DFT results

Compound & Space group & Method & Enthalpy of formation [eV per atom] \\
\hline
Zr2Ti2Ge3Si5 & C2 & PBEsol & -0.59 \\